Calculated properties

Within PBEsol, IrSr2BaO6 (C2/m, No. 12) is found to have a largest single-site spin moment (m_max) of 1.489 μB. Within vdW-DF-cx, Al5Cr (C2/c, No. 15) is found to have a density of states within about 0.4 eV of the Fermi energy of 0.370 states/eV per atom.